Calculated properties

crystal; symmetry; system; theory; remark; result
gallium(III) antimonide; F-43m; (110) biaxial tension, equal in-plane strains, zero out-of-plane normal stress; HSE06 on r²SCAN geometries; "not checked against measurements; a rough estimate, from a coarse k-mesh"; ideal biaxial strength estimated at the r2SCAN peak strain 9.43 GPa
clean Ni(111) single-crystal surface; -; ordered monolayer of the phosphonic acid C18H39O3P (R-PO(OH)2 → RPO3* + H2, R = octadecyl); r²SCAN+rVV10 on rev-vdW-DF2 geometries; this kind of calculation missed its lab check; surface coverage that minimizes the energy per molecule (out of 3.21, 3.85 and 4.81) 4.81 molecules/nm²
ordered Hf0.5Zr0.5O2; Pc; manganese dopant on a hafnium site (Mn_{Hf}), polar orthorhombic phase, Hf and Zr in alternate (001) planes, charge 0, spin 3/2, about C1 symmetry, nucleus: O with 1 Mn at 2.00 Å, 1 Hf at 2.13 Å and 2 Zr at 2.13 to 2.31 Å, 2.0 Å from the atom with the most spin; PBEsol on HSE06 geometries; -; "Fermi contact hyperfine coupling a_iso of ¹⁷O 0.19 MHz; anisotropic ¹⁷O hyperfine coupling constant b (A∥ = a + 2b) 1.75 MHz; ¹⁷O quadrupole coupling constant -2.63 MHz; Voronoi spin population of the atom -0.013 electrons"
Ru substituting for Al at the coincidence interface of NiAl(110) with N-terminated wurtzite AlN(000-1); -; one solute atom per 0.93 nm², matched at 8:11 surface cells, rotated by 12.4°, AlN strained by 3.7% and -2.7%; DFT-r2SCAN; "this method missed its lab check; an idealized interface, with no sites tried inside the AlN; the conductor would break within itself first"; "Rice-Wang change in work of separation per solute atom, solute on the NiAl fracture surface (negative if embrittling) 0.11 eV; W_sep(segregated) − W_sep(clean) per unit area, solute on the NiAl fracture surface 0.02 J m-2"